FePd₁₋ₓNiₓ (x = 0.75) (space group P4/mmm, #123), randomly substituted solid solution by r²SCAN -> mean nearest-neighbour Fe–Pd distance 2.60 angstrom, mean nearest-neighbour Fe–Ni distance 2.54 angstrom, average Pd–Pd nearest-neighbor distance 2.66 angstrom, mean nearest-neighbour Pd–Ni distance 2.58 angstrom, average Ni–Ni nearest-neighbor distance 2.53 angstrom